Calculated properties

conversion of the ring substituent C(CH<sub>2</sub>)(CH<sub>3</sub>) to C(CH)(CH<sub>3</sub>) in adsorbed cyclo[C(C(CH<sub>2</sub>)(CH<sub>3</sub>))CHCHC(CH<sub>3</sub>)CHCH], with release of H* onto Ru(0001) by rev-vdW-DF2 → C-H distance in the transition state (breaking bond) 1.61 Å, magnitude of the transition state's imaginary frequency (rigid slab) 868 cm-1, net Bader charge on the adsorbate in the transition state -0.70 e, zero-point correction to the forward barrier -0.14 eV